Calculated properties

At the RPBE ΔSCF on r2SCAN+rVV10 geometries level, a surface Rh atom (bonded to 9 Rh, and to C and Al of the adsorbate; 0.2 Å above the adsorbate-free surface's top heavy atom; one of 2 alike) beside intact adsorbed AlMe3 on clean Rh(111) (surface coverage 1.01 nm⁻²) (remark: its lab check passed, but had no case like this) shows an E_B(Rh 3d5/2) (E_F = 0, calibrated to one experimental line) of 307.16 eV and a rhodium 3d5/2 core-electron binding energy shift (ΔCEBE) from the same level in the substrate of -0.06 eV.